First-principles data

At the HISS level, an O vacancy–F complex in the interface region of Al2O3 on the In-terminated (001) surface of InP (0.1 Å into the amorphous Al2O3 from interface 1, the upper cation-terminated (001) face of InP against Al2O3) (remark: one site in one model; includes a wider rearrangement of the stack; not checked against measurements) shows a binding energy (positive if bound) relative to a free F atom (charge +1 before and after) of 7.15 eV, a binding energy (positive if bound) relative to a free F atom (charge 0 before and after) of 5.55 eV, a binding energy (positive if bound) relative to a free F atom (charge -1 before and after) of 5.46 eV, a binding energy (positive if bound) relative to a free F atom (Fermi level at mid-gap of InP) of 6.70 eV and a binding energy (positive if bound) relative to a free F atom (Fermi level at the CBM of InP) of 5.84 eV.
At the HSE06 level, substitutional C on an O site with added F near the amorphous HfO2/amorphous InGaZnO4 interface (3.1 Å into the amorphous InGaZnO4 from interface 1) (remark: one site in one model; includes a wider rearrangement of the stack; its depth differs with its charge; not checked against measurements) shows a binding energy (positive if bound) relative to a free F atom (charge +3 before and after) of 3.37 eV.